Calculated properties

Task: estimate the MS0 result for ZrP2O6H2 (P-3m1, trigonal) (in the ZrP2O6F2 lattice).
Answer: calculated VBM–CBM gap 4.91 eV